* MgNiH2 (P4/mmm, tetragonal), ε_biaxial = +1%, strain plane (001) in the ordered-cell basis: PBE DOS within ~0.4 eV of E_F 0.166 states/eV per atom
* K8Ta4Sb4O23N (P4mm): PBEsol largest local magnetic moment (spin contribution) 0.492 μB
* orthorhombic GeSe, 2D sheet, 2 ML: rev-vdW-DF2 (remark: doubtful) energy of cleavage 0.47 J/m2
* Sc2GaN3 (P-3m1, trigonal), neutral interstitial Li atom, biaxially strained by -0.5% in the (0001) plane ({111} in cubic notation), cell of 24 atoms, elemental reference states: PBEsol defect formation enthalpy ΔH_f 2.28 eV
* ordered Cd0.5Hg0.5S (R3m, rhombohedral), As-on-S substitution (next to 3 Cd and 1 Hg), 1 of 14 replaced: r²SCAN lattice constant a 4.189 Å, unit cell dimension c 20.50 Å, average distance from the impurity site to the 4 nearest atoms 2.568 Å, per-atom volume change ΔV/V_0 0.608 %
* Rb2AgInBr6 (Fm-3m, cubic): MACE-MPA-0 (machine-learned potential) formation enthalpy -1.27 eV/atom
* ordered Na0.125Li0.875F (Fm-3m, cubic): PBEsol theoretical density 2.693 g cm⁻³, mean nearest-neighbour (NN) spacing 2.019 Å, lattice constant a 8.200 Å, average bond length from Li to its 6 closest atoms 2.039 Å, average bond length from Na to its 6 closest atoms 2.134 Å
* HfSn2S5Se (Cm, monoclinic), 2D sheet, 2 ML: PBE+D3(BJ) energy of cleavage 0.34 J/m2
* Cd2MgZnSn4O12 (R3, rhombohedral): r²SCAN (remark: doubtful: it includes the strain energy of another functional's geometry) formation enthalpy -1.84 eV/atom
* Sc2Ge2Se5 (P-3m1, trigonal): LDA formation enthalpy -1.03 eV/atom
* K2BiNbO6 (Fm-3m): MACE-MPA-0 (machine-learned potential) Debye temperature derived from elastic moduli 531.9 K
* AlAs, (110) thin film, ~10 Å thick: AM05 computed minimum direct band gap 1.281 eV
* ScCl3 (R-3, rhombohedral), 2D sheet, 2 ML: vdW-DF-C09 ionisation energy 8.00 eV
* antiperovskite Ca3SnO (Pm-3m): TPSS (remark: doubtful) VRH shear modulus G 46.67 GPa, aggregate Young's modulus Y (VRH) 109.7 GPa, elastic stiffness coefficient c11 107.8 GPa, elastic stiffness coefficient c12 30.62 GPa, elastic stiffness coefficient c44 53.01 GPa, polycrystalline Poisson's ratio ν (Hill average) 0.175
* Co2TiSnO6 (R3, rhombohedral): r²SCAN average volume per atom 10.8 A^3/atom
* Pb4SnS4Te (Cm, monoclinic), neutral interstitial O atom, 30-atom host supercell, chemical potentials taken from the elemental phases: PBE (remark: doubtful: it includes the strain energy of another functional's geometry) defect formation enthalpy ΔH_f -0.19 eV
* FeNiTe2 (P-3m1): PBEsol (remark: without LO-TO splitting) maximum zone-center phonon frequency (no LO-TO splitting) 233 cm-1
* ordered AlAs0.5P0.5 (P-4m2, tetragonal), Sn-on-P substitution, 1 of 8 replaced: PBE computed largest energy gap near the Fermi level 0.697 eV, computed occupied-unoccupied gap 0.000 eV
* ordered Sn0.5Ge0.5S2 (I41/a, tetragonal), 2D sheet, 2 ML: r2SCAN+D3(BJ) conduction band minimum below the vacuum level 4.51 eV
* CeNi2GaAs (Fmm2, orthorhombic): r2SCAN+rVV10+SOC computed bandgap energy 0.00 eV
* Rb2S3 (Cmc21, orthorhombic), (100) surface, t_film = 3.7 Å: PET-OMAD-S (machine-learned potential) γ_surf 0.26 J/m2
* BiP (R3m, rhombohedral), (11-20) surface, t_film = 10.2 Å: PBEsol mean nearest-neighbour (NN) spacing 2.631 Å, vertical distance between the film's topmost and bottommost nuclei 7.859 Å, shortest interatomic distance d_min 2.538 Å
* TaFe2 (Fd-3m, cubic): LAK DOS within ~0.4 eV of E_F 0.810 states/eV per atom, near-E_F spin polarization 36.06 %, largest local magnetic moment (spin contribution) 2.375 μB
* t-ZrO2, (100) surface, t_film = 10.8 Å: PBEsol computed minimum direct band gap 3.480 eV; vs experimental value: ZrO2 (tetragonal, P42/nmc): smallest direct gap 5.87 eV (film, nanostructure, 5 nm layers in Al2O3 nanolaminate, Al2O3 absorption subtracted, optical transmission and reflection)
* TaAsCl (R3m, rhombohedral), 2D sheet, 2 ML: PBE+D3(BJ) energy of cleavage 0.55 J/m2
* BaPSe3 (P21/c, monoclinic), (010) surface, t_film = 16.3 Å: PBEsol (remark: doubtful: it includes the strain energy of another functional's geometry) γ_surf 0.46 J/m2
* zinc-blende CdS (F-43m, cubic): LDA computed bandgap energy 0.85 eV; vs experimental value: band gap 2.41 eV (cubic)
* Li2CaSiO4 (I-42m, tetragonal), (100) surface, t_film = 12.6 Å: BLYP+D3(BJ) conduction band minimum below the vacuum level 2.65 eV
* GdYBr6 (C2, monoclinic): PBE+D3(BJ) magnetic moment per atom 0.88 μB/atom
* Al13In2GeP12As4 (P1, triclinic): RPBE computed largest energy gap near the Fermi level 1.157 eV, computed occupied-unoccupied gap 0.000 eV
* Hf2TiCN2 (I4/mmm, tetragonal), (001) surface, t_film = 13.7 Å: LDA (remark: doubtful: it includes the strain energy of another functional's geometry) γ_surf 1.41 J/m2
* Nb4SiGe2Sn3 (Imm2, orthorhombic): MACE-MPA-0 (machine-learned potential) ω_max(Γ) of the simulation cell 331.2 cm-1